adsorbate-free wurtzite-type ZnO(101̄0), adsorbed product of the step Ti(OiPr)4 → Ti(OiPr)3* + OiPr*, 0.75 nm⁻² coverage / r²SCAN on r²SCAN+rVV10 geometries (remark: the product may have lower forms) / ΔVL on adsorption with respect to the adsorbate-free substrate -1.11 eV
the reaction MoOCl4* → MoOCl3* + Cl* on Si-terminated Mo3Si(110) precovered with 5.2 I per nm², 1.35 nm² cell / harmonic transition-state theory on optB88-vdW//rev-vdW-DF2 (remark: the same calculation in rev-vdW-DF2 missed its lab check on clean surfaces' barriers; only an estimate, as no saddle converged; may be too fast, as any rise to the separated fragments isn't counted) / log10 k_fwd (s⁻¹) at 200 °C 7.1 / log10 k_fwd (s⁻¹) at 300 °C 8.1 / log10 k_fwd (s⁻¹) at 400 °C 8.8
a-In-Zn-O (cation ratio In:Zn = 2:1), Zn atom (bonded to 4 O; 3.02 Å from the defect) at an O vacancy (charge +2; the missing O was bonded to 3 In; nearest metals In at 2.1 Å, In at 2.5 Å, In at 2.8 Å, Zn at 3.0 Å and Zn at 3.3 Å) / r2SCAN (remark: not checked against measurements; a learned potential made the glass; includes a lasting rearrangement of the glass; without the cell's charged background, about 0.2 eV higher per unit of positive charge; with the core hole its sign may differ) / Zn 1s binding energy shift in the initial-state approximation, relative to the Zn mean in the pristine film 0.33 eV / Zn 1s BE shift (initial state only, same atom, defective minus pristine) 0.23 eV
wurtzite gallium nitride (P6₃mc, No. 186), vacancy-S pair (VGa–SN), charge +1, spin 3/2, about C3v symmetry, nucleus: Ga with 4 N at 1.94 to 1.95 Å, 3.49 Å from the atom with the most spin, mean of 3 alike / DD-PBE0 on HSE06 geometries (remark: the ground state is unsure) / ⁶⁹Ga quadrupolar coupling constant CQ 2.24 MHz / site spin magnetisation (Voronoi-cell integration) -0.001 electrons